Calculated properties

rev-vdW-DF2 on r2SCAN+rVV10 geometries run on amorphous La2Si2O7, reaction La-O + H2 → La-H + H-O of one molecule with one La-O bond, at one 2.43 Å bond picked as typical, with the attacked La bonded to 8 O, and the leaving O to 1 Si and 2 La at angles of 108° and 157° to the bond (remark: not checked against measurements; a learned potential made the glass; the search is unsure in glasses with a metal) finished: insertion energy of the intact molecule from the gas phase to a site beside the bond in the empty glass = 0.32 eV
ωB97M-V/SMD//B3LYP-D4 with no outer waters run on aqueous conversion of [Ru(C4H3O6)(OH)(H2O)2] (octahedral, triplet, ligand bound by 1 alcohol O and 2 carboxyl O, protonated at alcohol O) to [Ru(C4H4O6)(OH)2(H2O)2] (octahedral, singlet, ligand bound by 1 alcohol O and 1 carboxyl O, protonated at alcohol O and carboxyl O), balanced by liquid water; ligand, in any protonation state: L-tartrate (remark: not checked against measurements) finished: standard Gibbs energy change at 25 °C = 16.2 kJ/mol
RPBE//r2SCAN+rVV10 run on fluorinated m-HfO2(001), 7.6 bridging F nm⁻², after an uptake of 3.8 HF nm⁻², removal of one surface atom as HfF4(g), cell area 1.05 nm² (remark: not checked against measurements; an upper bound; the starting surface has a lower form) finished: energy cost of removal at the easiest site found, with any ligands abstracted from the surface = 2.55 eV
rev-vdW-DF2 run on surface reaction SiI(a) → I(a) + Si(a) on Si-terminated HfSi(210), indexed with b < c < a finished: length of the breaking Si-I bond in the transition state = 3.13 Å, TS imaginary mode frequency with a frozen slab (absolute value) = 24 cm^-1, net Bader charge of the adsorbate at the transition state = -0.74 e, ZPE correction to the forward barrier = -0.01 eV